[r2SCAN+rVV10] Ta(NMe2)5 adsorbed on bare rutile TiO2(110), 0.87 intact molecules per nm² (remark: not checked against measurements; the gap nearly closes, so it's sensitive to the cell and method; depends on the slab's thickness): energy of adsorption, negative when adsorption is favorable = -1.18 eV
[RPBE-D3//r2SCAN+rVV10] SiMe3(NMe2) adsorbed on α-cristobalite SiO2(101) with 4.9 single silanols per nm², 0.61 intact molecules per nm² (remark: the same calculation in r2SCAN+rVV10 missed its lab check): energy of adsorption, negative when adsorption is favorable = -0.99 eV
[optB88-vdW//rev-vdW-DF2] surface-bound CH3Br on (10-11)-oriented hexagonal MoSi2 with silicon termination (remark: the same calculation in rev-vdW-DF2 missed its lab check): E_ad (negative = bound) = -0.46 eV, formation energy (gas-phase references: CH4, HBr, H2) = 0.27 eV
[rev-vdW-DF2] atomic Cl adsorbed on bare θ-TaN(0001), ending in Ta, 1.12/nm² coverage (remark: the same calculation in r2SCAN+rVV10 missed its lab check; the surface is metastable, as it has a lower form): energy of adsorption, negative when adsorption is favorable = -5.08 eV, adsorption energy relative to ½ Cl2 = -3.66 eV
[rev-vdW-DF2//r2SCAN+rVV10] MeOH adsorbed on fluorinated monoclinic HfO2(-111), with 18.3 F per nm², 0.76 intact molecules per nm² (remark: not checked against measurements; the surface is metastable, as it has a lower form; a bond of the surface opens): energy of adsorption, negative when adsorption is favorable = -1.13 eV
[RPBE-D3//r2SCAN+rVV10] NMe3 adsorbed on bare Si(100), with buckled dimers (p(2×2)), coverage 0.85 per nm², intact (remark: the same calculation in r2SCAN+rVV10 missed its lab check): energy of adsorption, negative when adsorption is favorable = -1.49 eV
[rev-vdW-DF2//r2SCAN+rVV10] ClF3 adsorbed on an amorphous Si3N4 surface carrying 4.3 NH2 and 4.3 NH groups per nm², 0.86 intact molecules per nm² (remark: not checked against measurements; one small patch, and a learned potential made the glass; the surface is metastable, as it has a lower form; at best metastable, as a reacted form is lower in r2SCAN+rVV10): energy of adsorption, negative when adsorption is favorable = -1.59 eV
[RPBE-D3//r2SCAN+rVV10] HCl adsorbed on H-terminated Ge(100)-(2×1) with one H per dimer atom, 0.78 intact molecules per nm² (remark: not checked against measurements): energy of adsorption, negative when adsorption is favorable = -0.19 eV
[rev-vdW-DF2] PH3 adsorbed on Si-terminated NiSi2(111) (remark: this method missed its lab check): E_ad (negative = bound) = -0.39 eV
[optB88-vdW] clean C54-TiSi2(001) with adsorbed Cr(CO)6, 0.64 intact molecules per nm² (remark: not checked against measurements; the thin slab distorts; the surface is metastable, as it has a lower form): energy of adsorption, negative when adsorption is favorable = -2.64 eV
[rev-vdW-DF2] SiH2Br2 on the (321) surface of molybdenum (remark: this method missed its lab check; some starts fell apart, so it may be short-lived): E_ad (negative = bound) = -1.02 eV, formation energy (gas-phase references: HBr, SiH4, H2) = -2.54 eV
[rev-vdW-DF2] PH3 on clean Ir(111), 0.98 intact molecules per nm² (remark: the same calculation in r2SCAN+rVV10 missed its lab check; at best metastable, as a reacted form is lower in r2SCAN+rVV10): energy of adsorption, negative when adsorption is favorable = -1.83 eV
[HSE06-D3//r2SCAN+rVV10] AlHMe2 adsorbed on a free monolayer of MoS2, coverage 0.72 per nm², intact (remark: not checked against measurements; counts from the monomer, though the vapour can be largely dimers): energy of adsorption, negative when adsorption is favorable = -0.79 eV
[RPBE-D3//r2SCAN+rVV10] Ti(OMe)4 adsorbed on Si0.5Ge0.5(100)-(2×1), with one H on each dimer atom, coverage 0.82 per nm², intact (remark: not checked against measurements; one random arrangement of the alloy; counts from the monomer, though the vapour can be largely dimers): energy of adsorption, negative when adsorption is favorable = -0.56 eV
[RPBE-D3//r2SCAN+rVV10] SiCl4 adsorbed on bare GaAs(110), coverage 0.74 per nm², intact (remark: the same calculation in r2SCAN+rVV10 missed its lab check; at best metastable, as a reacted form is lower in r2SCAN+rVV10): energy of adsorption, negative when adsorption is favorable = -0.40 eV
[vdW-DF2] SiH3 on clean Co(0001), 1.19 intact molecules per nm² (remark: the same calculation in r2SCAN+rVV10 missed its lab check): energy of adsorption, negative when adsorption is favorable = -2.16 eV